gamma-germanium nitride, +0.75% (001) biaxial strain / PBE+D3(BJ) / calculated E_gap: 1.8 eV
AlBN2 [P-6m2, #187] / GW (G0W0 from PBE) / calculated E_gap: 4.2 eV